DFT results

Within r2SCAN+rVV10, the (100) surface of W2CoPt (I4/mmm) (3.8 Å film) is found to have a WF of 4.72 eV. Within MS0, Sr2Ca3Bi2O2 (P-4m2) is found to have a me* of 0.18 m_0. Within HSE06 hybrid DFT, a neutral hafnium antisite on the magnesium site (site 1 of 2) in Mg3Hf2TaN6 (C2/m) (periodic cell with 36 atoms) is found to have an electronic density of states near the Fermi level (within about 0.4 eV) of 0.108 states/eV per atom. The (100) surface of Ti2Al5 (C2/m) (5.7 Å film) was studied in DFT-LDA, where its WF equals 3.43 eV. Within HSE06 hybrid DFT, the (11-20) surface of SrUO4 (R-3m) (3.9 Å film) is found to have an E_vac − E_VBM of 5.69 eV. P substituting for S (site 3 of 3) in Y3MnAlS7 (P63) (1 in 14) was studied in HSE06 hybrid DFT (remark: not the ground state), where its total spin magnetic moment of the cell equals 9 μ_B and its largest single-site spin moment (m_max) equals 4.360 μ_B. Nickel on the gold site in Y2Rh3Au (R-3m) (substitution level 1/4) was studied in r2SCAN meta-GGA, where its electronic density of states near the Fermi level (within about 0.4 eV) equals 0.733 states/eV per atom. Within DFT (PBEsol), a (11-20)-oriented surface of MgVN2 (R-3m) (d_slab = 7.2 Å) is found to have an electronic density of states near the Fermi level (within about 0.2 eV) of 0.359 states/eV per atom, a spin polarization near the Fermi level of 10.27 % and a largest single-site spin moment (m_max) of 0.106 μ_B.